[HSE06] In2Mg2S5 (R3m): calculated band gap = 1.9 eV
[r²SCAN] FrRuS2O8 (C2/m): distance to the next valence band of its spin = 0.30 eV
[r²SCAN] Li4IrTcO6 (C2): hole mass (at 12° from [10−1]) = 2.1 m_e, hole mass (at 12° from [101]) = 4.7 m_e, hole mass (along b) = 17 m_e
[r²SCAN] Ti6Au2ON (Fm-3m): electrons per atom (filled shells, Ti 3d) = 2.8, band centre from the Fermi level (filled shells, Ti 3d) = -2.06 eV, electrons per atom (filled shells, Au 5d) = 9.5, band centre from the Fermi level (filled shells, Au 5d) = -5.29 eV, electrons per atom (filled shells, O 2p) = 4.9, band centre from the Fermi level (filled shells, O 2p) = -7.95 eV
[r²SCAN] CsAlSe2O8 (P-3): r2SCAN gap without the coupling = 4.57 eV
[r²SCAN] Sn12MgLa3 (P4/mmm): nearest neighbours (Mg–Sn) = 3.24 Å, nearest neighbours (Sn–Sn) = 3.24 Å, nearest neighbours (La–Sn) = 3.35 Å
[r²SCAN] Pt7RhNi4 (P-1): sizes of spin moments (with spin-orbit coupling, Ni) = 1.02 μB, sizes of spin moments (with spin-orbit coupling, Rh) = 0.66 μB, net spin moment (with spin-orbit coupling) = 6.79 μB per formula unit
[r²SCAN+U] Sn2MnF11 (C2): mean Bader basin volume (Mn) = 7.7 Å³, mean Bader basin volume (Sn) = 9.3 Å³, mean Bader basin volume (F) = 13.8 Å³